With DD-RSH-CAM, we obtain for the Au<sub>i</sub> defect in ordered AlSb<sub>0.75</sub>As<sub>0.25</sub> in P-43m (atomically ordered alloy) (remark: a lower state may be missing; spin-orbit coupling matters here, and is left out; less sure for a partly filled d or f shell; a charge may not be stable; this method missed its lab check) a transition level above valence band (+1/0) of 1.05 eV, a transition level below conduction band (+1/0) of 0.42 eV, a transition level above valence band (0/-1) of 1.24 eV and a transition level below conduction band (0/-1) of 0.23 eV. With DD-r2SCAN, we obtain for Co on La's site in hexagonal La2O3 in P-3m1 (net spin 6 μB at charge +2 and 5 μB at charge +1) (remark: the same atoms are lower as another defect; the spin is unsure; the host itself traps this carrier about as well) a transition level above valence band (+2/+1) of 1.16 eV and a transition level below conduction band (+2/+1) of 4.87 eV. With DD-r2SCAN, we obtain for the Li<sub>Ga</sub>–Zn<sub>Ga</sub> pair in beta-Ga<sub>2</sub>O<sub>3</sub> (most stable configuration of each charge state) (remark: not checked against measurements) a transition level above valence band (0/-1) of 2.34 eV, a pressure coefficient of the transition level's height above the valence band (0/-1) of -6 meV/GPa and a pressure coefficient of the transition level's depth below the conduction band (0/-1) of 51 meV/GPa. Calculations on the Rh<sub>C</sub> defect in cubic diamond (C) (net magnetization 1 μB (q = 0), 0 μB (q = -1)) with HSE06 (remark: the spin is unsure) yield a transition level above valence band (0/-1) of 4.20 eV and a transition level below conduction band (0/-1) of 1.09 eV. Calculations on N on C's site next to a vacancy of Si in 3C-SiC in F-43m (in its lowest form at each charge) with HSE06 (remark: the spin is unsure; not checked against measurements) yield a transition level above valence band (+1/0) of 0.10 eV, a pressure coefficient of the transition level's height above the valence band (+1/0) of 1 meV/GPa and a pressure coefficient of the transition level's depth below the conduction band (+1/0) of -3 meV/GPa. With DD-r2SCAN, we obtain for the B<sub>Si</sub>–Ge<sub>Si</sub> pair in β-Si<sub>3</sub>N<sub>4</sub> (most stable configuration of each charge state) (remark: not checked against measurements) a transition level above valence band (0/-1) of 1.43 eV, a pressure coefficient of the transition level's height above the valence band (0/-1) of -3 meV/GPa and a pressure coefficient of the transition level's depth below the conduction band (0/-1) of 17 meV/GPa. With DD-r2SCAN, we obtain for interstitial O in wurtzite AlN in P63mc (net spin 1 μB at charge +1 and 0 μB at charge 0) (remark: the same atoms are lower as another defect) a transition level above valence band (+1/0) of 1.61 eV and a transition level below conduction band (+1/0) of 5.04 eV. With DD-r2SCAN, we obtain for the Zn<sub>Si</sub>–Zn<sub>Si</sub> pair in diamond cubic Si in Fd-3m (most stable configuration of each charge state) a transition level above valence band (-1/-2) of 0.58 eV, a pressure coefficient of the transition level's height above the valence band (-1/-2) of 3 meV/GPa and a pressure coefficient of the transition level's depth below the conduction band (-1/-2) of -20 meV/GPa. Calculations on the Au<sub>Al</sub> defect in B3 AlP with G₀W₀@r2SCAN + r2SCAN relaxation energies (remark: spin-orbit coupling matters here, and is left out; less sure for a partly filled d or f shell; not converged with the cell's size; not checked against measurements) yield a transition level above valence band (-1/-2) of 1.81 eV. Calculations on an adatom of H on free-standing monolayer BiOCl with rev-vdW-DF2 (remark: the same atoms are lower as another defect; such values missed their lab check) yield a transition level above valence band (0/-1) of 1.47 eV, a transition level below conduction band (0/-1) of 1.28 eV and a transition level relative to the vacuum level (0/-1) of -6.19 eV. With r2SCAN, we obtain for Os on Ga's site in zinc-blende GaAs in F-43m (net spin 0 μB at charge +1 and 1 μB at charge 0) (remark: this method missed its lab check) a transition level above valence band (+1/0) of 0.60 eV and a transition level below conduction band (+1/0) of 0.36 eV. Calculations on an extra Mo atom in amorphous Na2Si2O5 (mean over cells' lowest sites) with r2SCAN+rVV10 on r2SCAN geometries (remark: not checked against measurements; a learned potential made the glass) yield a transition level above valence band (+3/+2) of 1.65 eV, a transition level above valence band (+2/+1) of 2.81 eV and a transition level above valence band (+1/0) of 2.94 eV.